Calculated properties

Crystal  Theory  d_Cd-Cl (central atom-ligand bond) [Å]  q_IAO of the central Cd [e]  Atoms-in-molecules (AIM) charge of the central Cd atom [e]
gaseous CdCl2  PBE0-D3(BJ)  2.262  1.32  1.08